Computed values

## the reaction CH3CH2CH2* → CH3CHCH2* + H* on Ir(100)
rev-vdW-DF2 results
remark: this method missed its lab check
activation barrier from the adsorbed reactant: 0.21 eV

## HI(ads) → H(ads) + I(ads) over Ru(0001) at 9.8 nm⁻² CO precoverage, supercell area of 1.02 nm²
optB88-vdW//rev-vdW-DF2 results
remark: the same calculation in rev-vdW-DF2 missed its lab check on clean surfaces' barriers; the saddle is mainly another motion than the bond's breaking
activation barrier from the adsorbed reactant: 0.05 eV
reverse activation barrier from the separately adsorbed products: 1.72 eV

## the reaction RhCl(CO)2* → Rh(CO)2* + Cl* on Rh(111) precovered with 5.0 C2H5 per nm², 1.01 nm² cell
RPBE//rev-vdW-DF2 results
remark: the layer rearranges into a higher form than its reference, and a lower one may exist
activation barrier from the adsorbed reactant: 0.12 eV

## the reaction AlClI* → AlI* + Cl* on Al-terminated NiAl(100)
r²SCAN+rVV10//rev-vdW-DF2 results
remark: the same calculation in rev-vdW-DF2 missed its lab check
activation barrier from the adsorbed reactant: 0.28 eV

## reaction MoH2Cp2* → MoH2(cyclo[CCHCHCHCH])(Cp)* + H* on Mo(110) precovered with 11.4 O per nm², supercell area of 1.75 nm²
r²SCAN+rVV10//rev-vdW-DF2 results
remark: the same calculation in rev-vdW-DF2 missed its lab check on clean surfaces' barriers; an adsorbate's ring lies on the surface, and has nearly left its metal; the layer has a lower arrangement that the search missed; the barrier may be far too high, as the path may not begin at the reactant's lowest pose
activation barrier from the adsorbed reactant: 1.00 eV

## step SiF2N(CH3)2* → N(CH3)2* + SiF2* on the (131) surface of C54-TiSi2 (a < b < c) with Si/Ti termination
optB88-vdW//rev-vdW-DF2 results
remark: the same calculation in rev-vdW-DF2 missed its lab check
activation barrier from the adsorbed reactant: 0.51 eV

## reaction AlH(Me-amd)* → AlH* + Me-amd* on Al-terminated Ni2Al3(10-11), Me-amd: N,N'-dimethylacetamidinate
r²SCAN+rVV10//rev-vdW-DF2 results
remark: the same calculation in rev-vdW-DF2 missed its lab check
activation barrier from the adsorbed reactant: 0.80 eV

## RuCl4* → RuCl3* + Cl* on the Al-terminated RuAl(100) surface with 6.5 CH3/nm² preadsorbed, supercell area of 1.07 nm²
optB88-vdW//rev-vdW-DF2 results
remark: the same calculation in rev-vdW-DF2 missed its lab check on clean surfaces' barriers; the layer rearranges into a higher form than its reference, and a lower one may exist
activation barrier from the adsorbed reactant: 0.28 eV
energy of the transition state relative to the gas-phase reactant: -2.45 eV
energy of the transition state less that on the clean surface, both relative to the gas: 4.02 eV

## the reaction SiH3N(CH3)2* → N(CH3)2* + SiH3* on Si-terminated tetragonal MoSi2(112) precovered with 8.1 CO per nm², 1.24 nm² cell
r²SCAN+rVV10//rev-vdW-DF2 results
remark: the same calculation in rev-vdW-DF2 missed its lab check on clean surfaces' barriers; the surface itself rearranges; the layer rearranges into a lower form than its reference; the layer has a lower arrangement that the search missed; counts from the reactant's rearranged layer; the top may be too high, as its layer is in a higher form than the reactant's; may include a further rebuilding of the surface
activation barrier from the adsorbed reactant: 2.32 eV

## reaction Al(N(CH3)2)* → Al* + N(CH3)2* on Al/Cu-terminated θ-CuAl2(101)
r²SCAN+rVV10//rev-vdW-DF2 results
remark: the same calculation in rev-vdW-DF2 missed its lab check
activation barrier from the adsorbed reactant: 0.71 eV

## SiH2I2* → SiHI2* + H* on the Si-terminated NbSi2(10-12) surface with 7.8 CH3O/nm² preadsorbed, supercell area of 1.53 nm²
r²SCAN+rVV10//rev-vdW-DF2 results
remark: the same calculation in rev-vdW-DF2 missed its lab check on clean surfaces' barriers; the surface itself rearranges; it may split as it lands; the barrier may be too high, as the path starts above the reactants' lowest state; the layer rearranges into a higher form than its reference, and a lower one may exist; the barrier may be too low, as DFT didn't follow the whole path
activation barrier from the adsorbed reactant: 1.62 eV